Task: estimate the DFT-r2SCAN result for CaSr<sub>3</sub>Cl<sub>4</sub>F<sub>4</sub> [P4mm].
Answer: mean net atomic charge of Sr from Bader analysis 1.68 e, mean net atomic charge of Ca from Bader analysis 1.69 e, mean net atomic charge of Cl from Bader analysis -0.82 e and mean net atomic charge of F from Bader analysis -0.86 e

Q: What does DFT-r2SCAN give for Sc4AsS2 [Cmcm]?
A: The mean net atomic charge of Sc from Bader analysis is 1.40 e, the mean net atomic charge of As from Bader analysis is -2.03 e and the mean net atomic charge of S from Bader analysis is -1.79 e.